Computed values

Task: estimate the GGA-PBEsol result for a neutral silver-site vacancy (V_Ag) (next to 2 Ag and 11 Co) in Co₅NiAg₂ (Cm) (24 atoms per supercell).
Answer: average outward displacement of the defect's nearest neighbors -0.045 Å and largest host-atom relaxation distance 0.122 Å

Task: estimate the r2SCAN meta-GGA result for the (10-10) surface of Nb3CN2 (P-62m) (17.8 Å film).
Answer: γ_surf 2.8 J/m²

Q: What does PET-MAD-S 1.6 (machine-learned potential) give for the (100) BaPt₄In₆ surface (I4̄2m) (slab thickness = 10.6 Å)?
A: The γ_surf is 1.3 J/m².

Task: estimate the GGA-PBEsol result for Ga₂ScAlO₆ (R3).
Answer: static k value 16